Computed values

r²SCAN run on amorphous InGaZnO4 (cooled at 3 K/ps), In atom (bonded to 6 O; 2.77 Å from the defect) at interstitial H (charge +1; as a hydroxyl; nearest metals Zn at 2.4 Å, In at 2.6 Å, In at 2.7 Å, In at 2.8 Å and In at 2.8 Å) (remark: not checked against measurements; a learned potential made the glass; without the cell's charged background, about 0.2 eV higher per unit of positive charge; with the core hole its sign may differ) finished: initial-state In 1s binding-energy shift (relative to its element's mean in the defect-free film) = -0.48 eV, initial-state In 1s binding-energy shift (relative to the same atom without the defect) = 0.05 eV